Computed values

| compound | case | method | remark | result |
|---|---|---|---|---|
| elementary step Ru(C₂H₅)Cl₃* + H* → RuCl₃* + C₂H₆* on Ru(0001) | - | RPBE//rev-vdW-DF2 | this method puts whole depositions too far uphill | reaction energy (each species adsorbed separately) 0.21 eV |
| amorphous SiO₂ after drying, with exposed, strained Si and a free OH coverage of 1.4 per nm² | reaction O-H* + GeH4 → O-GeH3* + H2, A = 1.45 nm² per cell | optB88-vdW//r²SCAN+rVV10 | not checked against measurements; one patch of a glass that a learned potential made; the slab has a lower form | reaction energy (from the separated reactants to the adsorbed products) -0.48 eV; reaction energy (from the separated reactants to the separated products) -0.43 eV; desorption energy of the gaseous product 0.05 eV |
| dissociation of adsorbed CH₃N into adsorbed CH₂N and H on Mo(321) | - | optB88-vdW//rev-vdW-DF2 | not checked against measurements | reaction energy (each species adsorbed separately) -0.48 eV |
| the reaction CF3C(O)O* → CF3* + CO2* on Ir(211) | - | rev-vdW-DF2 | not checked against measurements | reaction energy (each species adsorbed separately) 0.00 eV |